Calculated properties

The reaction Ta-O + HBr → Ta-Br + H-O of one molecule with one Ta-O bond in glassy Ta2O5 (one 1.9 Å bond screened for low saddle-point and product energies, nearest neighbours 5 O for the attacked Ta and 2 Ta for the leaving O, whose bond angle is 147°) was studied in rev-vdW-DF2 on r²SCAN+rVV10 geometries (remark: not checked against measurements; a learned potential made the glass; the search is unsure in glasses with a metal), where its reactant complex energy with respect to the isolated molecule and the empty glass equals 0.51 eV.